Computed values

Task: estimate the PET-MAD-S 1.6 (machine-learned potential) result for TiRhPdAg in Pmmm.
Answer: Hill-averaged shear modulus GH 76.12 GPa, polycrystalline Young's modulus (Hill) 198.6 GPa, Poisson's ratio (Voigt–Reuss–Hill average) 0.305, longitudinal wave speed cL in a polycrystal 5.198 km s⁻¹, transverse sound velocity vt of the polycrystalline aggregate 2.756 km s⁻¹ and elastic Debye temperature θD 370.8 K

Task: estimate the HSE06 result for LaAg2Al2 in I4/mmm (remark: without LO-TO splitting).
Answer: ω_max(Γ) 339 cm^-1

Q: What does LDA give for TiNbAl₆ in #65?
A: The volume is 15.3 Å3/atom.

Q: What does PET-OMat-S (machine-learned potential) give for Cd₂Ag₃ in #71 (-4.5% uniaxial strain along [001]) (remark: without LO-TO splitting)?
A: The ω_max(Γ) is 142 cm^-1.

Task: estimate the HSE06 result for PbGe5 in P63mc.
Answer: calculated band gap 0.00 eV

Q: What does PBEsol give for OsSi₄P₄ in #1 (+3% uniaxial strain along [010])?
A: The min. optical phonon freq. at Γ (imag. as negative) is 173.3 cm^-1, the average ε∞ is 15.28 and the direction-averaged n(0) is 3.909.

Q: What does PBEsol give for Rb2NaTiOF5 in I4mm?
A: The Hill-averaged shear modulus GH is 25.18 GPa, the polycrystalline Young's modulus (Hill) is 63.19 GPa, the elastic stiffness constant C11 is 75.10 GPa, the elastic stiffness constant C12 is 27.66 GPa, the elastic stiffness constant C13 is 26.78 GPa and the elastic stiffness constant C33 is 74.01 GPa.

Task: estimate the SevenNet-l3i5 (machine-learned potential) result for YCuSnSeS2 in Cc.
Answer: Hill-averaged shear modulus GH 18.19 GPa, polycrystalline Young's modulus (Hill) 47.09 GPa, max. Γ phonon freq. (computed cell) 271.4 cm^-1, enthalpy of mixing ΔH_mix from the Ama2 end members YCuSnS₃ and YCuSnSe₃ 0.413 meV atom⁻¹, Poisson's ratio (Voigt–Reuss–Hill average) 0.294 and longitudinal wave speed cL in a polycrystal 3.520 km s⁻¹